SG4 gives HfPt2Ni [P4/mmm] a density of states within about 0.4 eV of the Fermi level of 0.261 states/eV per atom.
HSE12 predicts that MgAl2B6 [R-3m, No. 166] has a density of states within about 0.4 eV of the Fermi level of 0.074 states/eV per atom.
optB86b-vdW predicts that BaLaTeS [C2/m] has a density of states within about 0.4 eV of the Fermi level of 0.529 states/eV per atom.
AM05 predicts that Zr4TiNb3Ge4 [I-42m, No. 121] has a density of states within about 0.4 eV of the Fermi level of 0.555 states/eV per atom.